Boltzmann equation in r2SCAN+U gives Cu$_{2}$MgTiO$_{4}$ (C2/m, No. 12) (temperature: 300) an orientation-averaged phonon thermal conductivity at room temperature from r²SCAN+U Boltzmann transport calculations of 8.99 W/m·K, a smallest principal value of the lattice thermal conductivity tensor at room temperature from the Boltzmann transport equation with r²SCAN+U of 6.17 W/m·K, a ratio of maximum to minimum directional lattice thermal conductivity at room temperature from the Boltzmann transport equation with r2SCAN+U of 2.04, an average phonon linewidth-to-frequency ratio at room temperature from the Boltzmann transport equation with r2SCAN+U of 5.11 % and a relative contribution of phonon coherences to the lattice thermal conductivity at room temperature (BTE, r2SCAN+U) of 5.49 %.

Boltzmann equation in r2SCAN+U gives CoAl(BO3)2 (R-3) (temperature: 300, grain: 20) an orientation-averaged phonon thermal conductivity at room temperature from r²SCAN+U Boltzmann transport calculations of 47.55 W/m·K, a smallest principal value of the lattice thermal conductivity tensor at room temperature from the Boltzmann transport equation with r²SCAN+U of 40.93 W/m·K, a ratio of maximum to minimum directional lattice thermal conductivity at room temperature from the Boltzmann transport equation with r2SCAN+U of 1.24, an average phonon linewidth-to-frequency ratio at room temperature from the Boltzmann transport equation with r2SCAN+U of 0.50 %, a relative contribution of phonon coherences to the lattice thermal conductivity at room temperature (BTE, r2SCAN+U) of 1.00 % and an orientationally averaged lattice contribution to the thermal conductivity for a crystallite size of 20 nm at room temperature (DFT+U, r2SCAN functional) of 13.7 W/m·K.

Boltzmann equation in r2SCAN+U gives RaNiO3 (P63/mmc) (temperature: 300) an orientation-averaged phonon thermal conductivity at room temperature from r²SCAN+U Boltzmann transport calculations of 20.62 W/m·K, a r2SCAN+U phonon thermal conductivity at room temperature in the direction of poorest heat conduction of 3.29 W/m·K, a κ$_{L}$,max/κ$_{L}$,min (r2SCAN+U, 300 K) of 16.8, a r2SCAN+U average phonon linewidth-to-frequency ratio at room temperature of 1.4 % and a relative contribution of phonon coherences to the lattice thermal conductivity at room temperature (BTE, r2SCAN+U) of 1.22 %.

Boltzmann equation in r2SCAN+U gives NaCuO$_{2}$ (Pnma, No. 62) (temperature: 300) an orientation-averaged phonon thermal conductivity at room temperature from r²SCAN+U Boltzmann transport calculations of 13.70 W/m·K, a r2SCAN+U phonon thermal conductivity at room temperature in the direction of poorest heat conduction of 3.64 W/m·K, a κ$_{L}$,max/κ$_{L}$,min (r2SCAN+U, 300 K) of 9.1, a r2SCAN+U average phonon linewidth-to-frequency ratio at room temperature of 2.0 % and a relative contribution of phonon coherences to the lattice thermal conductivity at room temperature (BTE, r2SCAN+U) of 2.67 %.

Boltzmann equation in r2SCAN+U gives Ni$_{3}$O$_{4}$ (Cmmm, No. 65) (temperature: 300) (remark: without scattering by spins) an orientation-averaged phonon thermal conductivity at room temperature from r²SCAN+U Boltzmann transport calculations of 23.72 W/m·K, a r2SCAN+U phonon thermal conductivity at room temperature in the direction of poorest heat conduction of 17.46 W/m·K and a κ$_{L}$,max/κ$_{L}$,min (r2SCAN+U, 300 K) of 2.

Boltzmann equation in r2SCAN+U gives MgNiO$_{2}$ (R-3m, No. 166) (temperature: 300, grain: 20) (remark: without scattering by spins) an orientation-averaged phonon thermal conductivity at room temperature from r²SCAN+U Boltzmann transport calculations of 25.80 W/m·K, a smallest principal value of the lattice thermal conductivity tensor at room temperature from the Boltzmann transport equation with r²SCAN+U of 22.67 W/m·K, a ratio of maximum to minimum directional lattice thermal conductivity at room temperature from the Boltzmann transport equation with r2SCAN+U of 1.21 and an orientationally averaged lattice contribution to the thermal conductivity for a crystallite size of 20 nm at room temperature (DFT+U, r2SCAN functional) of 9.7 W/m·K.

Boltzmann equation in r2SCAN+U predicts that TiW$_{3}$O$_{8}$ (P3m1, No. 156) (temperature: 300, grain: 50) has an orientation-averaged phonon thermal conductivity at room temperature from r²SCAN+U Boltzmann transport calculations of 14.23 W/m·K, a smallest principal value of the lattice thermal conductivity tensor at room temperature from the Boltzmann transport equation with r²SCAN+U of 10.27 W/m·K, a ratio of maximum to minimum directional lattice thermal conductivity at room temperature from the Boltzmann transport equation with r2SCAN+U of 1.58, an average phonon linewidth-to-frequency ratio at room temperature from the Boltzmann transport equation with r2SCAN+U of 1.09 %, a relative contribution of phonon coherences to the lattice thermal conductivity at room temperature (BTE, r2SCAN+U) of 1.67 % and an orientationally averaged lattice contribution to the thermal conductivity for a crystallite size of 50 nm at room temperature (DFT+U, r2SCAN functional) of 5.2 W/m·K.

Boltzmann equation in r2SCAN+U predicts that CdVO$_{3}$ (Cmcm, No. 63) (temperature: 300) (remark: without scattering by spins) has an orientation-averaged phonon thermal conductivity at room temperature from r²SCAN+U Boltzmann transport calculations of 3.40 W/m·K, a r2SCAN+U phonon thermal conductivity at room temperature in the direction of poorest heat conduction of 2.20 W/m·K and a κ$_{L}$,max/κ$_{L}$,min (r2SCAN+U, 300 K) of 2.4.